First-principles data

r2SCAN gives diffusion of interstitial Ag in bromellite (beryllium monoxide) (path: the lowest for long-range travel within one plane, charge 0) (remark: a rival form or path lies close; the supercell may bias an open shell's anisotropy; not checked against measurements) an energy barrier to migration with the cell volume changed hydrostatically by -1.5% of 1.675 eV, an energy barrier to migration with the cell volume changed hydrostatically by +1.5% of 1.520 eV, an E_m at -2% biaxial (001) in-plane strain of 1.803 eV, an E_m at +2% biaxial (001) in-plane strain of 1.205 eV, an activation energy for migration in the most favorable orientation, uniaxially stressed along [100] to -1% strain of 1.585 eV and an activation energy for migration in the most favorable orientation, uniaxially stressed along [100] to +1% strain of 1.471 eV. r2SCAN with HSE06 band edges + a polaron self-interaction correction predicts that a K substitutional on Al (K_Al) in Al₇GaN₈ [No. 8] (an ordered alloy, on the 2a site with 4 N neighbours at a mean 1.90 Å, in the growth that favours it most, with chemical potentials relative to the elements of -0.18 eV for K and -2.23 eV for Al) (remark: a lower state may be missing; not converged with the cell's size; not checked against measurements) has a defect formation energy at the valence band maximum (q = -1) of 8.87 eV. rev-vdW-DF2 gives NO adsorbed on Ru(0001) precovered with 2.9 CH2CHCH2 per nm² (1.02 nm² cell) a net atoms-in-molecules (AIM) charge of the adsorbate of -0.78 e, an adsorption-induced work function shift Δφ of 0.32 eV and a highest harmonic vibrational frequency of the adsorbate of 1319 cm⁻¹. HSE06 predicts that an O vacancy near the o-HfO₂(100)/a-SiO₂ interface (4.5 Å into the orthorhombic HfO2 from interface 2, at a site bonded to 3 Hf) (remark: one site in one model; a metastable level; this method missed its lab check) has a vertical transition level ε_v(-1 → -2) above the orthorhombic HfO₂ valence band maximum of 6.13 eV, a lattice relaxation energy following the vertical -1 → -2 transition of 0.80 eV, a vertical transition level ε_v(-2 → -1) above the orthorhombic HfO₂ valence band maximum of 4.45 eV, a lattice relaxation energy following the vertical -2 → -1 transition of 0.88 eV and a mass-weighted structural difference between the equilibrium geometries in charge states -1 and -2 of 3.6 amu^½ Å. rev-vdW-DF2 gives the H adatom on Ni/Si-terminated NiSi(111) at an initial Cl coverage of 6.9 nm⁻² (1.16 nm² cell) (remark: the layer rearranges into a higher form than its reference, and a lower one may exist) a net atoms-in-molecules (AIM) charge of the adsorbate of -0.59 e, an adsorption-induced work function shift Δφ of -0.04 eV and a highest harmonic vibrational frequency of the adsorbate of 2020 cm⁻¹. r2SCAN predicts that an O atom (bonded to 3 Ga; 3.01 Å from the defect) at interstitial H (charge -1; as H on metal; nearest metals Ga at 1.6 Å, Ga at 2.8 Å, Ga at 2.9 Å, Ga at 3.0 Å and Ga at 3.2 Å) in Ga₂O₃ in the amorphous state (remark: such values missed their lab check; a learned potential made the glass; usually not the lowest form at this charge) has a C_Q (e²qQ/h) of ¹⁷O of 4.56 MHz and an EFG tensor asymmetry of 0.59. HSE06 on r2SCAN geometries predicts that a Ga atom (with a share of the trapped electrons; neighbours O at 1.86, 1.90 and 1.95 Å; nearest metal Ga at 2.46 Å; 1.48 Å from the defect) at an O vacancy with one H 2.1 Å away (charge -1; as H on metal; the missing O was bonded to 3 Ga; the metals nearest to the vacant site are Ga at 1.5 Å, Ga at 1.7 Å, Ga at 2.5 Å, Ga at 3.5 Å and Zn at 3.5 Å) in amorphous ternary oxide containing gallium and zinc in a mole ratio of 5 to 1 (remark: such values missed their lab check; a learned potential made the glass; metals trap two of the electrons; the sign means little, as η is near 1) has a ⁷¹Ga quadrupole coupling C_Q (eQV_zz/h) of 19.4 MHz and an EFG tensor asymmetry of 0.90. LAK on r2SCAN geometries gives α-Ga2O3 (R-3c) with Nb on 6.25% of the Ga sites (2.6×10²¹ cm⁻³) (periodic array of neutral dopants, at the undoped r2SCAN lattice, no spin-orbit coupling) (remark: not checked against measurements) an average energy of the lowest minority-spin Nb d-like level in the conduction band referenced to the VBM of 5.97 eV, a lowest minority-spin conduction-band Nb d level, bottom relative to E_VBM of 5.77 eV, an upper edge of the lowest minority-spin Nb d band in the conduction band, above the VBM of 6.09 eV, a percent occupancy of the lowest minority-spin Nb d resonant level in the conduction band of 0.0 % and a PDOS weight on Nb of the lowest minority-spin Nb-d conduction-band level of 77 %.